Simulation summary

r²SCAN run on Ga9Rh4Sc11 (Cmmm) finished: worst-axis ρ_0λ = 57.6 ×10⁻¹⁶ Ω m²
r²SCAN run on CdPdTi (P4/nmm) finished: worst-axis ρ_0λ = 32.8 ×10⁻¹⁶ Ω m²
r2SCAN+rVV10 run on NiPdSb6 (C2/m) finished: worst-axis ρ_0λ = 19.2 ×10⁻¹⁶ Ω m²
r²SCAN run on Sc4Se6Y (Cmcm) finished: worst-axis ρ_0λ = 189 ×10⁻¹⁶ Ω m²